First-principles data

compound  system  theory  remark  result
α-cristobalite SiO2(101) surface with 4.9 single silanol groups per nm²  band of the O-H stretch of hydrogen-bonded OH bonded to Si (the lower in wavenumber of 2 such; one mode per cell) at the reacting site before the step O-Hf(C5H5)(NMe2)2* → O-HfH(C5H5)(NMe2)* + MeN=CH2 (earlier: HfCp(NMe2)3 binds at O-H and loses NMe2 as HNMe2), 1.6 nm² cell  rev-vdW-DF2  -  avg. bond length (stretching bonds) 1.041 Å
clean Si(001)-2×1  band of the antisymmetric Si-H stretch of SiH3 bonded to Si (one mode per cell) at the reacting site after the step Si2H6(g) → Si2H5* + H* (at the two atoms of one dimer (bare Si and bare C)), 2.4 nm² cell  r2SCAN+rVV10  the product may have lower forms  avg. bond length (stretching bonds) 1.485 Å; bond-parallel Cartesian force constant k_∥ between the two bonded atoms 16.7 eV/Å²